Calculated properties

Formula; Symmetry; Functional; Result
MgCdZn2O4; P3m1; HSE06@PBE; theoretical minimum vertical band gap 1.932 eV
HfSiC2; P3m1; r²SCAN; "density 7.361 g cm⁻³; mean NN distance 1.889 Å; lattice parameter a 3.226 Å; unit-cell parameter c 17.32 Å; average first-shell bond length around the Hf site 2.337 Å"